## SnSiGe2 (R3m), neutral Si-on-Ge antisite (next to 3 Si and 1 Sn), 28-atom cell
PBEsol results
mean outward shift of the defect site's first shell of neighbours: -0.042 Å
largest shift of a host atom: 0.043 Å

## VO2 (Pnma), neutral Vac_O center (2-fold site), supercell size: 24 atoms
PBEsol results
mean outward shift of the defect site's first shell of neighbours: 0.204 Å
largest shift of a host atom: 0.293 Å

## AlNbCo6 (P4/mmm), neutral V_Al center, supercell size: 32 atoms
LDA results
mean outward shift of the defect site's first shell of neighbours: -0.072 Å
largest shift of a host atom: 0.081 Å

## MoB2 (P63/mmc), neutral Mo vacancy, 48-atom cell
r2SCAN results
mean outward shift of the defect site's first shell of neighbours: -0.041 Å
largest shift of a host atom: 0.083 Å

## TaWS2Se2 (P3m1), neutral S_Se center (next to 3 W), supercell size: 24 atoms
PBE+D3(BJ) results
mean outward shift of the defect site's first shell of neighbours: -0.025 Å
largest shift of a host atom: 0.025 Å

## Ge4SSe2Te (Pm), neutral Ge-on-Te antisite, 32-atom cell
r²SCAN+rVV10 results
mean outward shift of the defect site's first shell of neighbours: -0.120 Å
largest shift of a host atom: 0.310 Å

## ordered Si0.5Ge0.5O2 (P1), neutral V_O center (site 8 of 8), supercell size: 24 atoms
PBEsol results
mean outward shift of the defect site's first shell of neighbours: -0.227 Å

## Mg2PCl (P3m1), neutral V_Cl center, supercell size: 36 atoms
PBE results
mean outward shift of the defect site's first shell of neighbours: -0.222 Å
largest shift of a host atom: 0.222 Å

## Mg5Zn2O7 (C2/m), neutral V_Mg center (site 3 of 3), supercell size: 42 atoms
PBE results
mean outward shift of the defect site's first shell of neighbours: 0.164 Å
largest shift of a host atom: 0.188 Å

## Al2Cu (P-3m1), neutral Al-on-Cu antisite, 27-atom cell
PBEsol results
mean outward shift of the defect site's first shell of neighbours: 0.013 Å
largest shift of a host atom: 0.110 Å

## spinel Sn3N4, neutral V_Sn center (4-fold site), supercell size: 28 atoms
r2SCAN results
mean outward shift of the defect site's first shell of neighbours: 0.144 Å
largest shift of a host atom: 0.144 Å

## MgCd2ZnO4 (R3m), neutral Mg_Cd center (site 2 of 2), supercell size: 32 atoms
PBEsol results
mean outward shift of the defect site's first shell of neighbours: -0.178 Å
largest shift of a host atom: 0.225 Å